Computed values

compound; space group; case; method; remark; electron-phonon resistivity at 300 K [μΩ·cm]
BaZr₂As₂; I4/mmm, tetragonal; -; r2SCAN; -; 50.1
MoWAl; I4mm, tetragonal; -; r2SCAN; -; 48.2
B1 InP; -; -; r2SCAN; -; 47.4
VNb₃CN₃; P3m1, trigonal; -; r2SCAN; -; 31.8
HfZr₂; I4/mmm, tetragonal; -; PBEsol; -; 35.1
TiMo₃N₄; P6̄m2, hexagonal; -; PBEsol; -; 35.9
Ti₂NbB₂; P4/mbm, tetragonal; constrained to the Ti₂VB₂ lattice; r2SCAN; -; 27.8
SrMg₂InSn; I4mm, tetragonal; -; r2SCAN; -; 14.7
MoCu2; Fd-3m; -; PBEsol; -; 25.4
Ca4AuZn; P4/mmm; -; PBEsol; -; 18.1
LaZr₃; P4/mmm, tetragonal; -; PBEsol; -; 58.5
MoCo2B4; Immm; -; r2SCAN; -; 11.2
Nb3Mo3PtAl; R3; -; PBEsol; doubtful; 218.8
AgCuAl2; Pmm2; -; PBEsol; -; 7.7
GaAlNAs; P2221; +2% biaxial strain in the (010) plane; PBEsol; doubtful; 83.2
CaZnSi; P6₃/mmc, hexagonal; -; PBEsol; doubtful; 68.1
Mg2Pt; I4/mcm; on the lattice of Mg2Ni; r2SCAN; -; 9.2
Hf₂AlO; P6₃/mmc, hexagonal; -; PBEsol; -; 61.2
BaAgSiGe2; I4mm; -; PBEsol; -; 16.4
BaRuCoAs2; I-4m2; -; PBEsol; -; 39.3
Zr3BN; R32; -; PBEsol; -; 90.7
YScIrZn; F4̄3m, cubic; -; r2SCAN; -; 20.3
HfPd₅Zn; P4/mmm, tetragonal; -; r2SCAN; -; 9.9
ZrNi₄Ag; F4̄3m, cubic; -; PBEsol; -; 13.2